Calculated properties

compound  space group  theory  result
ZrTiB4  Immm  r2SCAN meta-GGA  density 5.33 g/cm³; energy above competing phases 49 meV/atom; cohesive energy 6.90 eV/atom; states at Fermi level 0.11 per eV per atom
B1 Rh3 Tl1  No. 221  r2SCAN meta-GGA  formation energy -0.20 eV/atom
Ca4 In1 S4 Zn1  No. 139  r²SCAN+rVV10  magnetic moment 0.00 μB/atom
Al4 Li1  No. 216  r2SCAN meta-GGA  density 1.75 g/cm³; energy above competing phases 295 meV/atom; cohesive energy 2.97 eV/atom; states at Fermi level 0.45 per eV per atom